Task: estimate the rVV10 result for Sr_{Nb} (site 1 of 3) in NbSe₂ (space group P6̄m2, #187) (1 out of 12).
Answer: energy of substitution 0.2 eV

Q: What does OFR2 give for W_{V} in AlCuV (space group P4/nmm, #129) (1 out of 8) (remark: doubtful: it includes the strain energy of another functional's geometry)?
A: The energy of substitution is 0.3 eV.

Task: estimate the optPBE-vdW result for Cs_{Tl} (4-fold site) in ZrTl₄S₄ (space group C2/m, #12) (1 out of 12) (remark: doubtful: it includes the strain energy of another functional's geometry).
Answer: energy of substitution -1.3 eV

Task: estimate the MACE-MPA-0 (machine-learned potential) result for Sn_{Sb} (site 4 of 7) in Al₃In₅PSb₇ (space group Pm, #6) (1 out of 14).
Answer: energy of substitution 0.5 eV

Task: estimate the r2SCAN+rVV10 result for V substituting for Mo in TaWMo2Co12 (space group P-6m2) (1 in 6) (remark: doubtful: it includes the strain energy of another functional's geometry).
Answer: energy of substitution -0.6 eV

Q: What does HSE06+D3(BJ) give for Cd_{Zn} in beta-ZnC₂O₄ (1 out of 4) (remark: doubtful: it includes the strain energy of another functional's geometry)?
A: The energy of substitution is 0.7 eV.

Task: estimate the GGA-PBEsol result for Mo_{Si} in C54 TiSi₂ (1 out of 24).
Answer: energy of substitution 1.9 eV

Q: What does MACE-MPA-0 (machine-learned potential) give for Zn_{Ge} (6-fold site) in Ta₁₀Ge₇ (space group P3̄1m, #162) (1 out of 14)?
A: The energy of substitution is 0.7 eV.

Q: What does r²SCAN give for Sb_{As} (9-fold site) in Rh₆SrAs₄ (space group P6̄m2, #187) (1 out of 12)?
A: The energy of substitution is 0.4 eV.

Q: What does r²SCAN give for Fe_{Ni} in NiHfSi₂ (space group P4/nmm, #129) (1 out of 8)?
A: The energy of substitution is 0.7 eV.

Q: What does PET-OMat-S+D3(BJ) (machine-learned potential) give for As_{Si} (next to 4 Si) in SiSn (space group I4̄, #82) (1 out of 15)?
A: The energy of substitution is 0.4 eV.

Q: What does PET-OMAD-S (machine-learned potential) give for Sn_{Ge} in ZnGeAs₂ (space group P4̄m2, #115) (1 out of 8)?
A: The energy of substitution is -0.1 eV.

Q: What does HSE give for Sb substituting for P in CsPO2H2 (space group Pnma) (1 in 8)?
A: The energy of substitution is 4.4 eV.

Task: estimate the SevenNet-l3i5 (machine-learned potential) result for Sn_{Ga} in GaCoRuGe (space group F4̄3m, #216) (1 out of 8).
Answer: energy of substitution 1.1 eV

Task: estimate the GGA-PBEsol result for Se_{O} in RuO₂ (space group Pa3̄, #205) (1 out of 32).
Answer: energy of substitution 3.9 eV

Task: estimate the r2SCAN+D3(BJ) result for N substituting for O in La2BiO2 (space group I4/mmm) (1 in 10).
Answer: energy of substitution 4.3 eV

Task: estimate the r²SCAN result for Pt_{Pd} in CsCl-type InPd (1 out of 16).
Answer: energy of substitution 0.1 eV

Task: estimate the r2SCAN+D3(BJ) result for Nb substituting for Hf in ScHfTe4 (space group P2/m) (1 in 4).
Answer: energy of substitution 1.3 eV

Task: estimate the DFT-LDA result for Sb_{Si} in Al₃SrSi (space group I4mm, #107) (1 out of 5) (remark: doubtful: it includes the strain energy of another functional's geometry).
Answer: energy of substitution 0.3 eV

Q: What does PET-OMat-S (machine-learned potential) give for Zn_{Hf} (10-fold site) in Hf₃Te₂ (space group I4/mmm, #139) (1 out of 15) (remark: doubtful: it includes the strain energy of another functional's geometry)?
A: The energy of substitution is 0.7 eV.

Q: What does r²SCAN give for C_{O} in corundum-type Ti₂O₃ (space group R3̄c, #167) (1 out of 24)?
A: The energy of substitution is 4.9 eV.

Q: What does TM give for As_{Si} (site 3 of 9) in Sn₇Si₉ (space group Cm, #8) (1 out of 27) (remark: doubtful: it includes the strain energy of another functional's geometry)?
A: The energy of substitution is 0.1 eV.

Task: estimate the HSE result for Be substituting for Sn in RuSn2 (space group I4/mcm) (1 in 16) (remark: doubtful: it includes the strain energy of another functional's geometry).
Answer: energy of substitution 1.3 eV

Q: What does GGA-PBEsol give for Zn_{Sn} (site 4 of 4) in Sn₃InAu₂ (space group P6̄m2, #187) (1 out of 18) (remark: doubtful)?
A: The energy of substitution is 0.5 eV.

Q: What does r²SCAN give for Pt_{Sn} in rocksalt SnTe (space group Fm3̄m, #225) (1 out of 16) (remark: doubtful)?
A: The energy of substitution is 1.4 eV.

Task: estimate the HSE result for B_{S} in AgPd₃S₄ (space group P4₂/m, #84) (1 out of 16) (remark: doubtful: it includes the strain energy of another functional's geometry).
Answer: energy of substitution 2.5 eV

Q: What does r²SCAN give for Sb_{Al} in Al₂Ru (space group I4/mmm, #139) (1 out of 32)?
A: The energy of substitution is 2.4 eV.

Task: estimate the HSE result for P_{S} in Zn₃Be₂SSe₄ (space group I4̄m2, #119) (1 out of 5).
Answer: energy of substitution 2.7 eV

Task: estimate the PET-OMAD-S (machine-learned potential) result for Si_{Rh} in CsCl-type InRh (space group Pm3̄m, #221) (1 out of 16).
Answer: energy of substitution 2.3 eV

Q: What does r²SCAN give for Cs_{Ba} in Ga₄AgAu₃Ba₂ (space group C222, #21) (1 out of 6)?
A: The energy of substitution is 2.2 eV.

Task: estimate the PET-OMAD-S (machine-learned potential) result for Ca_{Sr} in Sn₄Cu₃PdSr₂ (space group C222, #21) (1 out of 6).
Answer: energy of substitution 0.2 eV

Q: What does DFT-LDA give for O_{N} in Co₂CaSi₂N (space group I4/mmm, #139) (1 out of 5) (remark: doubtful: it includes the strain energy of another functional's geometry)?
A: The energy of substitution is -2.2 eV.